First-principles data

DFT-r2SCAN predicts that interstitial hydrogen in cubic zinc(II) sulfide (q = -1) (remark: such values missed their lab check, which had only other elements) has an initial-state S 2p core-level binding-energy shift relative to the perfect crystal, averaged over 2 atoms 4.5 Å from the defect center of -0.63 eV.